| Compound | Space group | System | Method | Remark | E(0/-1) - E_VBM [eV] | E_CBM - E(0/-1) [eV] | E(-1/-2) - E_VBM [eV] | E_CBM - E(-1/-2) [eV] |
|---|---|---|---|---|---|---|---|---|
| 2H-WS2 | P63/mmc | Si on S's site | DD-RSH-CAM | may be too deep | 0.35 | 1.27 | 1.22 | 0.40 |